Relaxed structures from a DFT study of these cases:
- C on O's site with added H near the interface of amorphous Al2O3 on amorphous InGaZn4O7
- C on O's site near the interface of amorphous Al2O3 on amorphous InGaZn4O7

They can include metastable forms and reference structures, such as a clean host or a free molecule. Learned potentials proposed many of the starting structures, and made any amorphous part.

A periodic cell (Al52CGa11HIn11O154Zn44, charge +2, net moment 1 μB), relaxed in r2SCAN:
274
Lattice="11 0 0 0 11 0 0 0 25.5228" pbc="T T T"
O 2.238 0.355 0.008
Zn 3.647 4.439 0.036
Al 3.679 1.386 0.053
Zn 0.605 1.353 0.206
O 5.607 3.96 0.163
O 8.6 7.754 0.169
Al 10.741 4.598 0.363
Zn 2.292 6.997 0.397
Zn 10.56 7.91 0.404
Zn 5.139 8.655 0.386
Ga 6.702 0.518 0.521
In 7.592 5.816 0.645
O 7.056 9.748 0.598
O 3.261 8.862 0.807
Zn 8.667 2.335 1.42
O 3.031 5.608 1.445
O 6.058 7.202 1.429
O 3.998 1.907 1.714
O 10.457 1.565 1.827
O 6.925 1.383 2.132
O 7.791 4.005 2.065
O 0.911 7.611 2.064
In 7.779 8.449 2.126
O 10.881 4.485 2.152
In 5.742 3.2 2.263
Zn 4.505 6.524 2.369
Zn 1.385 5.709 2.572
O 8.769 6.62 2.586
Zn 2.382 8.899 2.636
Zn 10.72 10.902 2.794
Ga 3.07 0.952 3.027
O 9.553 9.365 2.978
O 1.685 10.684 3.039
Zn 0.351 2.789 3.162
O 4.913 4.874 3.312
Zn 10.49 7.655 3.468
O 3.811 7.885 3.62
In 8.952 4.829 3.651
O 6.965 9.551 3.676
Zn 6.352 0.581 3.817
O 2.173 2.423 3.799
O 4.433 10.959 3.768
O 5.458 2.476 4.395
O 1.946 5.444 4.448
Zn 5.246 8.969 4.423
In 3.447 3.849 4.602
Ga 8.67 9.982 4.632
O 10.194 3.36 4.703
O 10.292 0.151 4.801
Zn 5.743 5.774 4.825
O 0.952 8.36 4.781
O 9.947 6.31 5.088
Zn 2.624 7.266 5.059
Zn 1.068 10.325 5.155
O 7.557 5.013 5.283
O 7.663 0.398 5.372
Zn 4.348 0.606 5.618
O 6.356 7.389 5.59
In 0.363 4.83 5.754
Zn 9.418 1.586 5.859
O 8.916 8.63 5.879
Ga 8.122 6.85 5.969
O 2.486 0.309 6.111
In 6.438 3.252 6.146
O 4.64 4.655 6.065
O 4.951 9.748 6.201
In 10.795 7.958 6.527
O 1.785 3.602 6.689
O 3.263 7.658 6.832
Zn 1.504 1.672 6.927
Zn 6.612 10.703 6.873
O 5.431 1.424 7.057
O 8.19 2.474 7.108
Zn 5.361 8.1 7.223
Zn 2.942 9.608 7.235
O 0.864 9.5 7.346
O 10.7 1.502 7.544
O 0.501 6.179 7.475
O 8.6 6.798 7.824
Zn 4.616 5.073 7.941
O 6.17 3.961 8.225
Zn 2.284 6.816 8.217
O 6.695 9.467 8.364
Zn 0.005 10.797 8.443
Zn 4.167 1.155 8.511
Zn 9.672 2.845 8.492
Ga 1.89 3.826 8.539
O 5.537 6.699 8.548
Zn 6.917 2.213 8.65
Zn 7.219 5.543 8.809
O 2.535 2.123 8.897
Zn 10.159 5.718 8.943
O 3.803 10.264 8.883
O 3.053 5.125 9.092
O 8.736 4.396 9.312
In 8.209 8.366 9.301
O 0.342 4.013 9.483
O 9.495 10.039 9.534
O 5.677 1.261 9.863
O 2.165 7.682 9.888
Zn 5.59 10.132 9.958
O 8.508 1.928 10.058
O 1.083 10.942 10.097
O 10.205 7.077 10.383
Zn 5.383 7.258 10.36
Ga 8.45 0.2 10.616
O 7.384 6.874 10.594
In 2.745 9.551 10.586
In 2.001 1.655 10.915
Ga 8.333 3.593 10.979
Zn 3.329 5.148 11.075
Ga 0.893 7.215 11.098
O 7.224 9.964 11.095
O 4.661 8.817 11.222
Zn 10.78 10.015 11.178
Ga 5.382 2.314 11.32
O 3.674 3.161 11.438
O 6.547 3.763 11.4
Zn 0.27 4.326 11.484
O 3.22 0.206 11.768
O 9.43 4.755 11.912
O 4.764 6.121 11.918
Zn 8.889 6.752 11.91
O 1.597 5.722 12.013
O 0.471 2.48 12.088
O 0.894 8.78 12.055
O 9.488 0.073 12.169
Zn 6.421 5.422 12.428
O 5.543 1.24 12.846
Ga 9.997 1.636 13.011
Zn 4.744 7.879 12.992
Zn 7.607 9.632 12.957
O 8.359 2.516 13.126
Al 3.961 0.468 13.317
O 8.913 8.189 13.32
Zn 3.866 3.299 13.406
Zn 10.823 8.568 13.731
Zn 9.021 4.428 13.845
O 7.707 5.822 13.762
O 3.004 7.58 13.814
Al 1.955 6.145 13.945
O 2.997 1.698 14.049
O 6.341 8.423 14.11
Ga 6.93 1.865 14.228
Zn 1.305 2.63 14.187
O 2.642 4.508 14.195
O 0.316 6.768 14.255
O 10.985 1.157 14.406
O 4.18 10.034 14.372
O 10.66 3.862 14.491
H 5.655 4.314 14.601
O 7.151 10.884 14.567
C 5.561 3.233 14.817
Al 7.836 7.369 14.765
O 1.182 9.631 14.813
Al 2.808 8.938 14.916
Al 5.788 9.819 15.254
Al 0.284 10.954 15.58
O 7.89 1.837 15.949
O 4.722 3.035 15.885
O 4.43 5.606 15.94
O 9.294 7.658 15.939
Al 2.929 4.5 16.037
O 1.929 6.101 16.041
Al 0.198 6.82 16.034
O 9.645 10.334 16.024
Al 8.065 0.105 16.167
O 1.57 3.25 16.236
Al 10.865 3.885 16.201
O 6.875 6.757 16.171
O 3.263 8.431 16.55
O 5.355 0.177 16.596
Al 6.001 5.363 16.707
O 6.741 9.193 16.686
O 10.354 5.477 16.798
O 0.914 0.569 17.02
O 7.509 4.389 17.043
O 0.465 8.261 17.137
Al 9.812 8.912 17.064
Al 4.925 1.779 17.159
O 9.903 2.998 17.309
Al 3.478 6.534 17.252
Al 1.662 2 17.518
Al 8.047 2.646 17.548
Al 8.814 5.456 17.68
O 3.187 4.701 17.843
Al 6.635 7.672 17.75
O 7.747 0.118 17.928
O 3.35 1.596 17.92
Al 2.045 8.708 17.875
Al 6.13 10.356 18.059
O 6.19 2.526 18.17
O 5.3 6.378 18.186
O 7.921 6.719 18.571
O 2.652 7.256 18.643
O 9.513 9.46 18.722
O 2.341 10.121 18.842
O 1.171 2.967 18.905
O 5.829 8.827 18.962
O 8.841 1.991 19.154
Al 10.275 3.121 19.159
O 9.28 4.649 19.222
Al 8.993 0.211 19.311
Al 3.412 0.45 19.296
O 5.181 0.254 19.376
Al 2.593 4.202 19.417
Al 5.816 3.157 19.765
O 1.255 5.317 20.043
Al 5.3 5.993 19.992
O 4.006 3.138 20.088
O 6.554 4.754 20.061
O 0.834 8.453 20.098
Al 10.099 8.555 20.104
Al 8.256 5.693 20.231
O 10.747 0.295 20.277
Al 2.139 6.987 20.329
Al 1.272 10.191 20.431
O 9.425 7.049 20.517
O 3.688 5.646 20.581
Al 5.048 8.711 20.576
O 7.815 10.817 20.616
O 2.504 0.497 20.812
Al 6.194 0.422 20.98
O 10.653 3.06 20.97
O 3.341 8.405 20.996
O 5.931 7.235 21.106
O 5.971 2.15 21.19
Al 0.694 4.402 21.424
Al 10.823 1.459 21.703
O 9.64 9.238 21.691
O 5.343 10.027 21.671
Al 4.266 2.696 21.863
O 2.312 3.777 22.048
O 8.44 5.609 22.078
O 1.908 6.655 22.13
Al 9.113 7.346 22.236
Al 8.48 10.499 22.271
O 1.037 10.1 22.367
O 9.305 1.156 22.547
Al 3.384 5.385 22.497
Al 2.419 0.36 22.61
O 4.032 1.186 22.778
O 4.792 4.144 22.802
Al 3.026 8.117 22.765
O 6.886 0.371 22.987
O 1.14 1.652 22.969
O 10.885 4.838 22.962
O 7.689 8.024 22.974
O 4.291 6.889 23.116
Al 6.046 7.275 23.06
O 10.515 7.526 23.319
O 7.632 3.421 23.391
Al 9.051 4.602 23.351
Al 10.694 9.352 23.395
Al 5.117 10.595 23.414
O 3.321 9.884 23.516
Al 7.96 1.702 23.558
Al 0.905 6.376 23.671
Al 1.724 3.304 23.794
O 9.027 9.978 23.937
Al 6.118 4.268 23.98
O 2.367 5.13 24.082
O 5.816 8.904 24.106
O 6.597 5.938 24.184
O 2.01 7.889 24.238
Al 7.753 8.916 24.573
O 3.115 2.778 24.755
Al 2.186 9.601 25.04
O 5.105 0.442 25.103
O 0.477 3.19 25.127
O 9.137 4.75 25.134
O 0.366 9.569 25.105
O 8.057 1.508 25.283
O 0.411 6.154 25.432

A periodic cell (Al52CGa11HIn11O154Zn44, charge +2, net moment 1 μB), relaxed in r2SCAN:
274
Lattice="11 0 0 0 11 0 0 0 25.5228" pbc="T T T"
O 2.232 0.338 0.025
Zn 3.638 4.424 0.036
Al 3.672 1.37 0.058
Zn 0.602 1.34 0.22
O 5.6 3.948 0.16
O 8.596 7.743 0.167
Al 10.737 4.585 0.361
Zn 2.288 6.988 0.398
Zn 10.556 7.901 0.399
Zn 5.137 8.645 0.386
Ga 6.697 0.509 0.519
In 7.588 5.808 0.639
O 7.054 9.739 0.595
O 3.258 8.849 0.805
Zn 8.661 2.331 1.418
O 3.031 5.601 1.446
O 6.059 7.193 1.43
O 3.996 1.899 1.716
O 10.453 1.563 1.837
O 6.919 1.38 2.13
O 7.789 4.005 2.068
O 0.909 7.611 2.064
In 7.779 8.446 2.128
O 10.882 4.482 2.151
In 5.738 3.199 2.264
Zn 4.502 6.524 2.371
Zn 1.382 5.708 2.572
O 8.778 6.625 2.59
Zn 2.381 8.9 2.637
Zn 10.726 10.905 2.81
Ga 3.073 0.954 3.039
O 9.553 9.37 2.984
O 1.69 10.685 3.054
Zn 0.349 2.792 3.167
O 4.917 4.877 3.317
Zn 10.492 7.662 3.474
O 3.815 7.891 3.623
In 8.947 4.835 3.657
O 6.967 9.553 3.678
Zn 6.357 0.584 3.821
O 2.174 2.429 3.805
O 4.437 10.963 3.783
O 5.456 2.48 4.405
O 1.947 5.458 4.45
Zn 5.245 8.982 4.434
In 3.446 3.86 4.605
Ga 8.671 9.988 4.634
O 10.197 3.375 4.707
O 10.298 0.158 4.811
Zn 5.743 5.785 4.83
O 0.954 8.371 4.788
O 9.943 6.324 5.102
Zn 2.626 7.28 5.066
Zn 1.077 10.337 5.179
O 7.557 5.027 5.29
O 7.667 0.403 5.375
Zn 4.365 0.623 5.63
O 6.359 7.4 5.598
In 0.362 4.849 5.755
Zn 9.421 1.589 5.87
O 8.918 8.644 5.89
Ga 8.124 6.867 5.988
O 2.503 0.331 6.13
O 4.634 4.671 6.07
In 6.443 3.268 6.151
O 4.97 9.766 6.218
In 10.799 7.981 6.536
O 1.783 3.617 6.688
O 3.266 7.689 6.836
Zn 1.498 1.689 6.926
Zn 6.634 10.712 6.893
O 5.454 1.437 7.072
O 8.195 2.491 7.105
Zn 5.374 8.118 7.228
O 0.865 9.534 7.345
Zn 2.95 9.634 7.268
O 0.508 6.201 7.483
O 10.707 1.512 7.56
O 8.592 6.829 7.849
Zn 4.611 5.088 7.948
O 6.169 3.984 8.223
Zn 2.289 6.853 8.228
O 6.722 9.48 8.394
Zn 4.175 1.188 8.51
Zn 9.666 2.866 8.487
Ga 1.885 3.863 8.531
Zn 0.015 10.81 8.484
O 5.528 6.72 8.554
Zn 6.914 2.237 8.664
Zn 7.213 5.569 8.824
O 2.574 2.187 8.925
Zn 10.142 5.737 8.933
O 3.816 10.305 8.911
O 3.045 5.16 9.104
O 8.729 4.418 9.319
In 8.249 8.405 9.362
O 0.334 4.028 9.472
O 9.544 10.073 9.609
O 5.657 1.294 9.887
O 2.167 7.775 9.872
O 8.494 1.949 10.032
Zn 5.632 10.187 9.971
O 1.126 0.011 10.114
Zn 5.336 7.337 10.331
O 10.186 7.11 10.368
O 7.359 6.891 10.637
In 2.767 9.626 10.633
Ga 8.514 0.253 10.685
In 2.039 1.729 10.93
Ga 8.342 3.589 10.988
Zn 3.321 5.147 11.09
Ga 0.881 7.294 11.056
O 7.273 10.001 11.111
O 4.678 8.891 11.25
Ga 5.39 2.346 11.35
Zn 10.856 10.192 11.309
O 6.547 3.797 11.366
Zn 0.28 4.374 11.458
O 3.705 3.196 11.561
O 3.135 0.263 11.916
O 9.442 4.772 11.904
O 4.736 6.174 11.88
Zn 8.92 6.782 11.933
O 1.583 5.789 11.971
O 0.898 8.822 12.067
O 9.56 0.259 12.217
O 0.594 2.588 12.16
Zn 6.46 5.535 12.249
O 5.592 1.197 12.831
O 8.325 2.532 13.049
Zn 4.715 7.878 12.994
Zn 7.579 9.614 12.959
Ga 10.071 1.837 13.155
O 8.906 8.224 13.329
Al 4.007 0.497 13.396
Zn 4.024 3.42 13.549
O 7.688 5.881 13.684
Zn 10.809 8.57 13.722
Zn 8.938 4.477 13.818
O 2.969 7.569 13.802
Al 1.884 6.163 13.876
Ga 6.948 1.819 14.141
O 6.316 8.405 14.107
Zn 1.49 2.554 14.166
O 2.541 4.5 14.162
O 0.21 6.711 14.188
O 0.21 1.056 14.305
O 3.271 1.781 14.301
O 10.429 3.565 14.427
O 4.171 10.01 14.394
H 6.206 4.362 14.631
O 7.162 10.848 14.569
C 5.761 3.36 14.779
Al 7.769 7.353 14.777
Al 2.808 8.896 14.939
O 1.171 9.543 14.865
Al 5.779 9.795 15.259
Al 0.323 10.923 15.576
O 7.88 1.847 15.915
O 4.308 5.618 15.9
O 9.227 7.663 15.944
O 5.221 3.261 16.036
Al 2.729 4.621 16.02
O 1.806 6.154 16.001
Al 0.087 6.803 15.985
O 9.663 10.346 16.009
Al 8.087 0.129 16.137
Al 10.74 3.772 16.115
O 6.815 6.614 16.14
O 1.483 3.267 16.185
O 5.385 0.18 16.572
Al 5.893 5.174 16.629
O 10.23 5.394 16.634
O 3.249 8.396 16.575
O 6.654 9.09 16.678
O 0.937 0.582 17
Al 4.991 1.795 17.135
O 7.486 4.326 17.074
O 0.402 8.21 17.146
Al 9.777 8.915 17.062
O 9.891 2.909 17.316
Al 3.502 6.545 17.276
Al 1.678 2.023 17.48
Al 8.03 2.612 17.567
Al 8.759 5.421 17.644
Al 6.573 7.562 17.714
O 3.1 4.696 17.803
O 7.744 0.06 17.887
O 3.383 1.614 17.856
Al 1.99 8.664 17.882
Al 6.117 10.288 18.036
O 6.227 2.437 18.241
O 5.254 6.285 18.17
O 7.894 6.685 18.555
O 2.632 7.23 18.651
O 9.504 9.454 18.721
O 2.314 10.108 18.805
O 1.179 2.944 18.891
O 5.795 8.755 18.947
Al 10.273 3.087 19.148
Al 3.399 0.436 19.241
O 8.824 1.96 19.17
O 9.298 4.635 19.182
Al 8.978 0.185 19.306
O 5.16 0.189 19.353
Al 2.578 4.188 19.403
Al 5.825 3.133 19.791
O 1.246 5.295 20.048
Al 5.298 5.96 19.997
O 4.006 3.134 20.067
O 6.561 4.729 20.073
O 0.828 8.441 20.075
Al 10.093 8.541 20.094
Al 8.267 5.667 20.208
O 10.739 0.277 20.267
Al 2.132 6.965 20.336
Al 1.268 10.181 20.407
O 9.413 7.037 20.498
O 3.679 5.628 20.578
Al 5.032 8.684 20.568
O 7.792 10.787 20.603
O 2.51 0.482 20.779
Al 6.166 0.388 20.953
O 10.652 3.036 20.957
O 3.324 8.386 20.995
O 5.917 7.21 21.108
O 5.94 2.11 21.2
Al 0.692 4.371 21.425
Al 10.81 1.436 21.695
O 9.632 9.222 21.681
O 5.331 9.998 21.669
Al 4.231 2.681 21.857
O 2.317 3.746 22.045
O 8.454 5.583 22.061
O 1.902 6.634 22.131
Al 9.106 7.325 22.223
O 1.034 10.081 22.344
Al 8.462 10.476 22.263
O 9.289 1.135 22.532
Al 3.38 5.367 22.499
Al 2.412 0.339 22.585
O 4.013 1.168 22.775
O 4.786 4.125 22.795
Al 3.02 8.102 22.765
O 6.878 0.342 22.993
O 1.131 1.63 22.957
O 10.887 4.805 22.963
O 7.684 8.004 22.968
O 4.283 6.872 23.118
Al 6.039 7.258 23.055
Al 9.046 4.581 23.347
O 10.511 7.506 23.303
O 7.626 3.401 23.386
Al 10.688 9.334 23.379
Al 5.111 10.58 23.411
O 3.312 9.869 23.514
Al 7.95 1.679 23.554
Al 0.899 6.358 23.67
Al 1.715 3.281 23.794
O 9.023 9.959 23.927
Al 6.111 4.248 23.975
O 2.36 5.109 24.079
O 5.812 8.885 24.105
O 6.596 5.918 24.174
O 2.004 7.872 24.237
Al 7.747 8.902 24.568
O 3.106 2.76 24.758
Al 2.181 9.589 25.037
O 5.098 0.427 25.102
O 0.47 3.172 25.129
O 9.133 4.735 25.13
O 0.361 9.556 25.089
O 8.054 1.497 25.281
O 0.406 6.143 25.43

A periodic cell (Al52CGa11HIn11O154Zn44, charge +4, net moment 1 μB), relaxed in r2SCAN:
274
Lattice="11 0 0 0 11 0 0 0 25.5228" pbc="T T T"
Al 3.655 1.381 0.022
Zn 3.623 4.423 0.038
Zn 0.584 1.351 0.185
O 5.586 3.96 0.156
O 8.572 7.739 0.177
Al 10.711 4.601 0.369
Zn 2.293 6.959 0.355
Zn 10.536 7.897 0.421
Zn 5.121 8.653 0.394
Ga 6.681 0.51 0.517
In 7.553 5.81 0.626
O 7.033 9.74 0.606
O 3.238 8.838 0.795
Zn 8.645 2.351 1.389
O 6.045 7.198 1.438
O 3.015 5.6 1.45
O 3.984 1.921 1.681
O 10.439 1.585 1.816
O 6.906 1.393 2.123
O 7.776 4.02 2.058
O 0.889 7.618 2.091
In 7.761 8.446 2.131
In 5.729 3.209 2.241
O 10.859 4.498 2.162
Zn 4.484 6.526 2.361
Zn 1.368 5.723 2.565
O 8.777 6.649 2.624
Zn 2.375 8.889 2.607
Zn 10.679 10.911 2.731
Ga 3.071 0.973 2.985
O 9.542 9.374 2.99
O 1.678 10.701 2.985
Zn 0.347 2.797 3.153
O 4.92 4.885 3.31
Zn 10.483 7.669 3.478
In 8.96 4.837 3.628
O 3.805 7.896 3.621
O 6.961 9.557 3.691
Zn 6.351 0.587 3.8
O 2.171 2.42 3.805
O 4.415 10.971 3.757
O 5.429 2.476 4.391
O 1.945 5.483 4.449
Zn 5.219 9.01 4.395
In 3.44 3.876 4.584
Ga 8.68 10.001 4.63
O 10.21 3.4 4.704
O 10.315 0.176 4.776
Zn 5.764 5.814 4.796
O 0.993 8.437 4.82
Zn 1.141 10.408 4.976
O 9.957 6.387 5.121
Zn 2.643 7.288 5.077
O 7.577 5.053 5.269
O 7.67 0.416 5.359
Zn 4.328 0.634 5.596
O 6.385 7.409 5.613
In 0.361 4.88 5.744
Zn 9.425 1.593 5.824
Ga 8.165 6.894 5.948
O 8.928 8.701 5.947
O 4.647 4.694 6.041
O 2.464 0.276 6.137
In 6.45 3.294 6.085
O 4.922 9.764 6.197
In 10.839 8.052 6.536
O 1.781 3.596 6.632
Zn 6.6 10.694 6.821
Zn 1.451 1.674 6.864
O 3.298 7.64 6.866
O 5.463 1.429 7.036
O 8.222 2.55 7.03
Zn 5.336 8.086 7.185
Zn 2.949 9.612 7.254
O 0.506 6.22 7.491
O 10.702 1.416 7.561
O 0.967 9.31 7.686
Zn 4.613 5.104 7.907
O 8.604 6.843 7.851
O 6.172 3.976 8.187
Zn 2.226 6.934 8.269
Zn 9.687 2.85 8.393
O 6.643 9.511 8.373
Zn 4.178 1.154 8.452
Zn 6.88 2.183 8.544
Ga 1.929 3.855 8.458
O 5.57 6.706 8.58
Zn 0.069 10.76 8.554
Zn 7.241 5.539 8.68
O 2.612 2.183 8.863
Zn 10.206 5.768 8.938
O 3.837 10.272 8.941
O 3.055 5.171 9.07
In 8.211 8.465 9.185
O 8.775 4.479 9.274
O 0.359 3.989 9.378
O 9.558 10.006 9.635
O 5.626 1.316 9.851
O 8.436 1.906 9.857
O 2.252 7.646 10.035
Zn 5.635 10.255 9.983
O 1.162 0.041 10.187
Zn 5.419 7.469 10.271
Ga 8.569 0.254 10.632
O 10.246 6.805 10.645
In 2.747 9.586 10.607
O 7.36 7.002 10.659
Ga 8.407 3.533 10.799
In 2.222 1.753 10.88
Zn 3.377 5.226 10.998
O 7.269 10.072 11.118
Ga 0.92 7.265 11.214
Ga 5.475 2.377 11.322
Zn 0.473 4.307 11.308
O 4.669 8.801 11.333
O 6.704 3.769 11.412
O 3.84 3.251 11.535
Zn 10.984 10.459 11.591
O 3.157 0.205 11.916
Zn 8.847 7.327 11.902
O 9.693 3.915 12.011
O 9.62 0.653 12.1
O 1.662 5.738 12.058
O 0.824 8.856 12.114
O 0.974 2.653 12.227
Zn 6.721 5.574 12.156
O 4.805 5.87 12.256
O 5.734 1.093 12.698
Zn 7.394 9.772 12.988
Ga 10.154 2.21 13.089
Zn 4.723 7.754 13.06
Al 4.199 0.363 13.245
Zn 4.349 4.228 13.337
O 8.903 8.555 13.395
O 8.03 6.103 13.503
O 8.167 2.495 13.597
Zn 9.722 5.215 13.634
O 2.925 7.549 13.817
Zn 10.801 8.605 13.813
Al 1.925 6.08 13.979
Zn 1.678 2.584 14.121
O 6.296 8.405 14.128
O 0.251 1.191 14.236
O 3.67 1.77 14.242
O 2.63 4.412 14.196
O 0.166 6.61 14.183
Ga 6.639 1.726 14.346
H 8.426 3.064 14.34
O 4.164 9.996 14.383
O 10.416 3.672 14.461
C 4.713 2.52 14.739
O 7.025 10.829 14.662
Al 7.84 7.47 14.761
Al 2.775 8.917 14.919
O 1.147 9.606 14.851
Al 5.702 9.746 15.362
Al 0.267 0.026 15.502
O 4.411 5.519 15.873
O 9.334 7.707 15.892
O 7.597 1.823 16.044
O 4.416 2.935 15.994
O 1.865 6.066 15.952
Al 0.132 6.777 16.049
O 9.618 10.412 15.981
Al 2.901 4.408 16.06
O 6.905 6.696 16.102
Al 8.007 0.115 16.202
O 1.502 3.184 16.187
Al 10.767 3.741 16.159
O 3.257 8.383 16.535
O 5.252 0.101 16.683
Al 5.979 5.334 16.664
O 10.26 5.383 16.676
O 6.709 9.126 16.717
O 0.881 0.547 16.983
O 7.435 4.34 17.034
Al 9.846 8.976 17.034
O 0.455 8.217 17.124
Al 3.465 6.5 17.241
Al 4.848 1.712 17.293
O 9.796 2.895 17.286
Al 1.609 1.965 17.543
Al 7.927 2.619 17.62
Al 8.755 5.395 17.645
Al 6.612 7.625 17.749
O 3.12 4.703 17.824
Al 2.027 8.677 17.879
O 7.707 0.076 17.951
O 3.264 1.556 18.015
O 5.265 6.343 18.127
Al 6.095 10.307 18.12
O 6.109 2.518 18.234
O 7.894 6.675 18.529
O 2.622 7.218 18.625
O 9.512 9.463 18.696
O 2.289 10.087 18.848
O 1.09 2.985 18.866
O 5.786 8.768 18.977
O 8.763 1.976 19.195
Al 10.217 3.084 19.164
O 9.243 4.618 19.182
Al 8.957 0.195 19.341
Al 3.363 0.386 19.35
O 5.139 0.226 19.403
Al 2.552 4.208 19.423
Al 5.754 3.162 19.824
O 1.213 5.305 20.044
Al 5.266 5.989 19.983
O 3.949 3.145 20.102
O 6.521 4.752 20.053
O 0.792 8.421 20.093
Al 10.057 8.532 20.085
Al 8.23 5.661 20.22
O 10.704 0.286 20.276
Al 2.103 6.972 20.327
O 9.365 7.036 20.489
Al 1.216 10.159 20.456
O 3.649 5.643 20.556
Al 5.01 8.689 20.597
O 7.762 10.783 20.619
O 2.446 0.463 20.839
Al 6.157 0.414 21.029
O 10.618 3.043 20.966
O 3.296 8.392 20.987
O 5.896 7.214 21.107
O 5.903 2.14 21.225
Al 0.659 4.384 21.427
Al 10.782 1.446 21.713
O 9.602 9.215 21.674
O 5.294 10.008 21.686
Al 4.18 2.692 21.89
O 2.282 3.762 22.053
O 8.428 5.583 22.062
O 1.876 6.636 22.127
Al 9.075 7.331 22.22
Al 8.444 10.469 22.271
O 0.987 10.08 22.38
O 9.259 1.133 22.535
Al 3.35 5.384 22.504
Al 2.367 0.342 22.637
O 3.975 1.173 22.799
O 4.752 4.145 22.8
Al 2.985 8.11 22.762
O 6.845 0.355 22.979
O 1.091 1.644 22.983
O 10.863 4.811 22.971
O 7.656 8.01 22.969
O 4.255 6.889 23.113
Al 6.012 7.265 23.062
O 10.474 7.504 23.308
O 7.601 3.41 23.386
Al 9.023 4.587 23.353
Al 10.655 9.327 23.409
Al 5.076 10.569 23.428
Al 7.922 1.689 23.548
O 3.282 9.864 23.519
Al 0.865 6.367 23.668
Al 1.677 3.31 23.801
O 8.994 9.959 23.934
Al 6.088 4.258 23.967
O 2.336 5.132 24.088
O 5.791 8.889 24.113
O 6.569 5.927 24.173
O 1.963 7.881 24.229
Al 7.723 8.897 24.576
O 3.079 2.778 24.744
Al 2.151 9.584 25.042
O 5.08 0.423 25.104
O 0.448 3.193 25.142
O 9.109 4.743 25.135
O 0.329 9.555 25.12
O 8.032 1.496 25.273
O 0.387 6.155 25.44
O 2.214 0.346 25.515
